First-principles data

formula; symmetry; system; method; remark; result
germanium-I; -; W_Ge, μ_i = μ_i(pure element) for every species; r²SCAN with HSE06 band edges; "an unsure finite-size correction; not checked against measurements"; "formation energy with Fermi level in mid gap 3.43 eV; most stable charge with Fermi level in mid gap 0.00 e"
Zn7Mo; Fm-3m; r²SCAN geometry; LAK + Boltzmann transport with a constant relaxation time; the same calculation in r2SCAN missed its lab check on Hall coefficients for a constant mean free path; ordinary weak-field Hall coefficient at 295 K (negative if electron-like) -5.32 ×10⁻¹⁰ m³/C
gaseous InH3(NHMe2); -; name: (dimethylamine)trihydridoindium; r²SCAN-D4//ωB97X-D3(BJ); not checked against measurements; "vertical ionization energy 9.20 eV; adiabatic ionization energy (the cation is in loosely held pieces) 7.36 eV"
gas-phase dissociation AlCl3(SMe2)⁺ (in loosely held pieces) → AlCl2(SMe2)⁺ + Cl; -; -; ωB97M-V//ωB97X-D3(BJ); not checked against measurements; dissociation energy at 0 K 1.79 eV
cassiterite (stannic oxide); -; Na_i, at the global minimum of its migration energy profile; r²SCAN; not checked against measurements; "relaxation volume (charge +1, Fermi level at the valence band top) 8.2 Å³; relaxation volume (charge +1, Fermi level at the conduction band bottom) 16.7 Å³"
one Zr atom on defect-free freestanding single-layer 1H-MoS2; -; -; RPBE on r²SCAN+rVV10 geometries; the same calculation in r2SCAN+rVV10 missed its lab check; energy relative to the free atom (at the transition state for passing through) 0.38 eV
single gas-phase pair of neutral Cu and Sr atoms; -; spin-polarized (unrestricted), lowest state found; scalar-relativistic r²SCAN; -; "expectation value of S² (1.2 Å apart) 0.77; expectation value of S² (1.3 Å apart) 0.78; expectation value of S² (1.4 Å apart) 0.78; expectation value of S² (1.5 Å apart) 0.78; expectation value of S² (1.6 Å apart) 0.78; expectation value of S² (1.8 Å apart) 0.76"
the reaction CH3CH(CH3)NCHCNC(CH2)CH3* → CH3CH(CH3)NCHCNC(CH2)CH2* + H* on Ni(111); -; -; rev-vdW-DF2; -; "C-H distance in the transition state (breaking bond) 1.44 Å; magnitude of the transition state's imaginary frequency (rigid slab) 796 cm-1; net Bader charge on the adsorbate in the transition state -0.93 e; zero-point correction to the forward barrier -0.13 eV"